DFT results

With MS0, we obtain for TiAuAlGa in Pmmm (remark: doubtful: it includes the strain energy of another functional's geometry) an alloy formation enthalpy from the P4/mmm parent compounds TiAuAl2 and TiAuGa2 of -10.24 meV/atom.